Simulation summary

compound; symmetry; case; method; remark; result
InAlAs2; P3m1, no. 156; -; AK13; -; hole mass (harmonic mean over directions) 0.293 m_e
Sr2HfZrF12; C222, no. 21; -; MGGAC; -; hole mass (harmonic mean over directions) 3.113 m_e
bromine; Cmce, no. 64; -; HSE06+D3; doubtful; hole mass (harmonic mean over directions) 2.765 m_e
Sc2GeTe4; Fd-3m, no. 227; -; GAM; -; "hole mass (harmonic mean over directions) 0.348 m_e; shear modulus (Hill average) 8.85 GPa; Young's modulus (Hill average) 24.44 GPa; elastic constant C11 46.71 GPa; elastic constant C12 27.72 GPa"
CdZn5Se4Te2; P31m, no. 157; keeping the MgZn5Se4Te2 lattice; PBEsol; -; hole mass (harmonic mean over directions) 0.227 m_e
In2Al2PSb3; P-4m2, no. 115; -; PBEsol; -; "hole mass (harmonic mean over directions) 0.101 m_e; shear modulus (Hill average) 26.94 GPa; Young's modulus (Hill average) 69.16 GPa; elastic constant C11 94.98 GPa; elastic constant C12 23.82 GPa"
BaRhO6Cl; P312, no. 149; -; TASK; doubtful; hole mass (harmonic mean over directions) 3.138 m_e
Na2CdGeSe3Te; Cm, no. 8; -; PBEsol; -; hole mass (harmonic mean over directions) 0.776 m_e
C6H6S6; P2_1/c, no. 14; at 6 gigapascals; r²SCAN+D3(BJ); doubtful; hole mass (harmonic mean over directions) 1.831 m_e
HfZr2S5Te; P1, no. 1; -; GLLB-SC; -; hole mass (harmonic mean over directions) 0.440 m_e
MgSnO2; Pmmn; -; revTPSS; -; hole mass (harmonic mean over directions) 0.706 m_e
CaFeAs2O6; R3, no. 146; -; PBEsol; doubtful: the gap is so narrow that the bands may be inverted; hole mass (harmonic mean over directions) 2.320 m_e
Be2SSe; I-42d, no. 122; (100)-plane biaxial strain: -1%; GLLB-SC; -; hole mass (harmonic mean over directions) 0.469 m_e
SnGe5SeTe5; Cm, no. 8; uniaxial strain ∥ [001]: +1.5%; PBEsol; doubtful; hole mass (harmonic mean over directions) 0.140 m_e
RbLiRhF6; P312, no. 149; -; r²SCAN; doubtful; hole mass (harmonic mean over directions) 7.441 m_e
Sr4ZnCdSn4O2S12; P-4; on the lattice of Sr4ZnCdGe4O2S12; HSE06; doubtful; hole mass (harmonic mean over directions) 0.632 m_e